First-principles data

When a (102) slab of MgMnPF [No. 129] is calculated with r2SCAN (remark: perhaps lowered by a distortion), the specific surface energy is 0.65 J/m².

When the (102) surface of SrCdBiH [P4/nmm] is calculated with r2SCAN+rVV10, the specific surface energy is 0.51 J/m².

We ran r2SCAN+rVV10 on a (001) slab of AgHg2AlTe4 [No. 82] and found that its specific surface energy is 0.37 J/m².

When a (211) slab of Zr2MoSi2 [No. 127] is calculated with r2SCAN, the specific surface energy is 2.17 J/m².